Ca3MgC4N8 in R-3m by r²SCAN → ρ_calc 2.343 g/cm3, mean distance to the closest neighbouring atom 1.511 Å, a-axis lattice constant 7.166 Å, unit-cell parameter c 14.57 Å, mean bond length between the Ca site and its 6 nearest neighbours 2.439 Å
C5H5BrClN in Pca21 by HSE06+D3(BJ) → calculated direct band gap 4.095 eV
Co2PtNi in P4/mmm by HSE → mean density of states in a window of roughly ±0.2 eV centred on E_F 0.249 states/eV per atom, spin polarisation of the electronic states near the Fermi level -43.31 %, max. atomic spin moment m_s 2.167 Bohr magnetons
FeCo3Al2 in P4/mmm, +1% uniaxial strain along [001] by MGGAC → calculated band-gap energy 0.00 eV
Y2Co5P2 in P4/mmm by DFT-LDA → spin polarisation of the electronic states near the Fermi level -18.09 %, max. atomic spin moment m_s 0.229 Bohr magnetons
AgIn3P2Te2 in P-4m2 by N12 (remark: without LO-TO splitting) → highest Γ-point phonon frequency 307 cm⁻¹
HfTiSiGe in P21/m, +2.4% biaxial strain in the (001) plane by CHGNet 0.3.0 (machine-learned potential) → energy relative to the unstrained structure 6.573 meV per atom, mean in-plane stress (negative in compression) 2.537 GPa
D1a WNi4 by r²SCAN → ΔH_f -0.06 eV/atom